| compound | system | method | remark | result |
|---|---|---|---|---|
| dried a-SiO2 with strained, exposed Si sites and 1.4 free OH/nm² | AsH3 adsorbed, 1.45 nm² of surface per supercell | r²SCAN+rVV10 | one patch of a glass that a learned potential made; the slab has a lower form | adsorption-induced dipole moment per cell, positive if its positive end points away from the surface 0.69 e Å; zero-point correction to the adsorption energy, ΔE_ZPE 0.06 eV; ΔS_ads (harmonic, 250 °C, 1 bar) -133 J/(mol K) |
| reduced-density amorphous InGaZnO4 (ρ = 4.75 g cm⁻³) | O atom (bonded to 3 Ga; 2.81 Å from the defect) at an O vacancy (charge 0; the missing O was bonded to 1 Ga and 2 Zn; nearest metals Ga at 1.5 Å, Zn at 1.7 Å, Zn at 2.8 Å, In at 3.1 Å and Ga at 3.6 Å) | HSE06 on r²SCAN geometries | such values missed their lab check; a learned potential made the glass | ¹⁷O QCC (C_Q) 5.48 MHz |